r²SCAN gives Cd3HgZn3S7 (space group R3m, No. 160) a hole mass (harmonic mean over directions) of 0.455 m_e.